Computed values

tetragonal FeRb2H4 in I4/mmm by r2SCAN -> mean density of states in a window of roughly ±0.4 eV centred on E_F 0.498 states/eV per atom, near-E_F spin polarization -96.38 %, maximum atom-resolved spin moment 2.105 μ_B
tetragonal Sn2VTa5 in P-4m2, Hf substituting for vanadium (Hf_V), 1 of 4 replaced by r2SCAN -> energy of substitution -0.15 eV
chalcopyrite ZnSiAs2 in I-42d, Se substituting for Zn (SeZn), 1 of 10 replaced by HSE06 -> calculated largest energy gap near the Fermi level 1.534 eV, calculated highest occupied to lowest unoccupied eigenvalue gap 1.534 eV [lab value: undoped ZnSiAs2 (I-42d): band gap = 1.74 eV]
orthorhombic Ti2ScN2 in Immm by r2SCAN -> V/N 12.4 Å³ per atom
monoclinic Cu3Ag2Pt in Cm, Au substituting for Pt (AuPt), 1 of 9 replaced by r2SCAN+SOC (remark: doubtful: it includes the strain energy of another functional's geometry) -> energy of substitution 0.39 eV
tetragonal Cu4Ag in I4/mmm, Ni substituting for Cu (NiCu) (next to 12 Cu), 1 of 20 replaced by LDA -> mean density of states in a window of roughly ±0.4 eV centred on E_F 0.320 states/eV per atom
rhombohedral ZnSiO3 in R3c by HSE06+BSE -> refractive index n at 589 nm with electron-hole interaction 1.885 [lab value: ZnSiO3 (amorphous): refractive index = 1.65 (at 589 nm)]
tetragonal Bi7Hf4Sb in I-42m by r2SCAN+SOC (remark: doubtful) -> mean density of states in a window of roughly ±0.4 eV centred on E_F 0.353 states/eV per atom
(101) tetragonal ZnCo2V2 surface in P4/mbm, film 9.9 angstroms in thickness by r2SCAN (remark: doubtful: the cells may be in different spin or electronic states, so their differences needn't come from the stated change) -> E_surf 2.68 J/m²
CdS in R3m, (11-20) surface, 10.3 Å film by SevenNet-0 (machine-learned potential) -> E_surf 0.35 J/m²
Al4PAs2Sb in I-42m, (100) surface, 14.4 Å film by r2SCAN -> ionization potential 5.13 eV
κ-Mo4Zr9O3, S substituting for O (SO), 1 of 6 replaced by LDA -> mean density of states in a window of roughly ±0.4 eV centred on E_F 0.717 states/eV per atom
Pb4SnS4Se in Imm2 by r2SCAN+rVV10+SOC (remark: doubtful: it includes the strain energy of another functional's geometry) -> ΔH_f -0.57 eV atom⁻¹
(110) tetragonal Ag3Pt2 surface in P42/m, film 8.9 angstroms in thickness by r2SCAN -> workfunction 4.69 eV
Tl3AsS3 in R3m, Sn substituting for As, under +1.6% of biaxial strain in the (0001) plane, 1 in 4 by LAK (remark: doubtful: it relaxed to a cell whose proportions differ from the given one's by over 8%) -> total magnetization of the cell 1 μ_B, maximum atom-resolved spin moment 0.243 μ_B
monoclinic Pd3Ca2Sb2 in C2/m, neutral vacant Pd site (VPd) (6-fold site), simulation box of 28 atoms by r2SCAN -> average displacement of first-nearest-neighbor atoms away from the defect site -0.009 Å, max. displacement of host atoms 0.114 Å
MgBeZn2Te4 in P3m1, (11-20) surface, 4.2 Å film by r2SCAN -> E_surf 0.23 J/m²
orthorhombic CaSr2Ba3 in Cmmm, neutral Sr interstitial (Sr_i), 24-atom supercell, elemental reference states by PBEsol -> energy of formation 1.20 eV
rhombohedral LiNa5O6 in R32 by HSE06 -> calculated energy gap 3.66 eV
NaSnF2Br in P21/m, (001) surface, 7.7 Å film by PBEsol -> average distance from each atom to its closest neighbor 2.312 Å, height difference between the highest and lowest nuclei in the film 5.573 Å, smallest interatomic separation 2.098 Å
Ba2ZrRhO6 in Fm-3m, Nb substituting for Zr, 1 in 4 by r2SCAN -> mean density of states in a window of roughly ±0.4 eV centred on E_F 0.318 states/eV per atom, near-E_F spin polarization -48.01 %, total magnetization of the cell 2.998 μ_B, maximum atom-resolved spin moment 0.495 μ_B
(110) monoclinic KAs2 surface in C2/m, film 13.7 angstroms in thickness by LDA -> electron affinity (EA) 3.47 eV
Ir3Ni5 in Cmmm, neutral Ir vacancy (next to 2 Ir and 10 Ni), 32-atom cell by HSE12 -> mean density of states in a window of roughly ±0.4 eV centred on E_F 0.689 states/eV per atom
InAlSb2 in Cm, (010) surface, 5.6 Å film by PBEsol -> average distance from each atom to its closest neighbor 2.893 Å, height difference between the highest and lowest nuclei in the film 3.540 Å, smallest interatomic separation 2.821 Å
WPd8 in I4/mmm by SevenNet-0 (machine-learned potential) -> lowest zone-centre optic mode frequency (negative when imaginary) 87.58 cm^-1
orthorhombic Zn3HgSTe3 in Amm2 by HSE06 -> calculated largest energy gap near the Fermi level 0.967 eV, calculated highest occupied to lowest unoccupied eigenvalue gap 0.967 eV
(110) rock salt SrS surface, film 6.3 angstroms in thickness by HISS -> ionization potential 4.58 eV
RuPtZnAl in F-43m, (110) surface, 17.0 Å film by rev-vdW-DF2 (remark: doubtful) -> mean density of states in a window of roughly ±0.2 eV centred on E_F 0.507 states/eV per atom
tetragonal InRuSc in I4mm by PBEsol -> lowest zone-centre optic mode frequency (negative when imaginary) 145.1 cm^-1
(11-20) trigonal AlWV surface in P3m1, film 6.5 angstroms in thickness by vdW-DF-C09 (remark: doubtful: it includes the strain energy of another functional's geometry) -> E_surf 2.97 J/m²
Ba2PdGe in R3m, (11-20) surface, 6.7 Å film by r2SCAN+SOC (remark: doubtful: it includes the strain energy of another functional's geometry) -> E_surf 0.58 J/m²
tetragonal Ti2Ge in P4/nmm by r2SCAN -> mean density of states in a window of roughly ±0.2 eV centred on E_F 0.846 states/eV per atom